{"compound": "YZr2Cu", "space_group": "P4mm, #99", "method": "MACE-MPA-0 (machine-learned potential)", "bulk elastic modulus [GPa]": 70}
{"compound": "BaPdGeSi2", "space_group": "I4mm, #107", "method": "DFT-PBEsol", "bulk elastic modulus [GPa]": 86}
{"compound": "MoRu2RhAl2", "space_group": "P4mm", "method": "PET-OMat-S (machine-learned potential)", "bulk elastic modulus [GPa]": 216}
{"compound": "TaW2Cr", "space_group": "Imm2, #44", "method": "MACE-MPA-0 (machine-learned potential)", "bulk elastic modulus [GPa]": 296}
{"compound": "MoReSi", "space_group": "P-62m, #189", "method": "DFT-PBEsol", "bulk elastic modulus [GPa]": 290}
{"compound": "In2Ga3AlP2As4", "space_group": "P1", "method": "MACE-MPA-0 (machine-learned potential)", "bulk elastic modulus [GPa]": 65}
{"compound": "TaNbMoNi", "space_group": "F-43m, #216", "method": "MACE-MPA-0 (machine-learned potential)", "bulk elastic modulus [GPa]": 217}
{"compound": "TiPt2Ga", "space_group": "P6_3/mmc, #194", "method": "DFT-HSE06", "bulk elastic modulus [GPa]": 203}
{"compound": "HfVBr6", "space_group": "P-31m, #162", "method": "PET-OMat-S+D3(BJ) (machine-learned potential)", "bulk elastic modulus [GPa]": 14}
{"compound": "Rh8CoNi", "space_group": "P2/m, #10", "method": "PET-OMat-S (machine-learned potential)", "bulk elastic modulus [GPa]": 219}
{"compound": "Na2Li2CaP2", "space_group": "R-3m", "method": "DFT-PBEsol", "bulk elastic modulus [GPa]": 38}
{"compound": "Nb3Al5As", "space_group": "C2", "method": "PET-OMat-S (machine-learned potential)", "bulk elastic modulus [GPa]": 122}